Calculated properties

With r2SCAN meta-GGA, we obtain for Ga2O3 (gallium oxide) in Ia-3, #206 a magnetic moment of 0.00 μB/atom.
Calculations on Pb2P2Se6 in R-3 with r2SCAN meta-GGA yield a magnetic moment of 0.00 μB/atom.
Calculations on Ni2GaAl2 in P-3m1 with r2SCAN meta-GGA yield a magnetic moment of 0.00 μB/atom.
Calculations on K10Zn4Ge4SeS16 in R3m, #160 with HSE06 hybrid DFT yield a magnetic moment of 0.00 μB/atom.
Calculations on HgTe in P42/mnm with r2SCAN+rVV10 yield a magnetic moment of 0.00 μB/atom.
Calculations on TiTa4N6 (titanium tantalum nitride) in P6_322, #182 with DFT (PBEsol) yield a magnetic moment of 0.00 μB/atom.
Calculations on Na2BiSbSe4 in Cm with r2SCAN meta-GGA yield a magnetic moment of 0.00 μB/atom.
With r2SCAN meta-GGA, we obtain for intermetallic MoPd3Pt3 in P6_3/m, #176 a magnetic moment of 0.00 μB/atom.
With r2SCAN+rVV10, we obtain for W2Ir3B5 (tungsten iridium boride) in Amm2, #38 a magnetic moment of 0.00 μB/atom.
Calculations on NbSi (niobium silicide) in Cmcm, #63 with r2SCAN meta-GGA yield a magnetic moment of 0.00 μB/atom.
Calculations on Ti4SiC3 in P63/mmc with DFT (PBEsol) yield a magnetic moment of 0.00 μB/atom.
With r2SCAN meta-GGA, we obtain for MoRuIrB6 (molybdenum ruthenium iridium boride) in Ama2, #40 a magnetic moment of 0.00 μB/atom.
Calculations on LiAl5S8 in P-4 with r2SCAN meta-GGA yield a magnetic moment of 0.00 μB/atom.
With r2SCAN meta-GGA, we obtain for NaTaW2Si6N12 in P-62m, #189 a magnetic moment of 0.00 μB/atom.
Calculations on CrFe3Si4 in P21 with r2SCAN meta-GGA (remark: the magnetic order is undecided) yield a magnetic moment of 0.59 μB/atom.
With r2SCAN meta-GGA, we obtain for Co3Ni4Si13As in R3, #146 a magnetic moment of 0.00 μB/atom.